Task: estimate the r2SCAN meta-GGA result for Cs₂NbSbW₂O₁₂ (space group C2/m, #12) (remark: doubtful: the cell and its end members may not have kept one structure).
Answer: energy of mixing from CsSbWO6 and CsNbWO6 in the Imma structure -3.247 meV/atom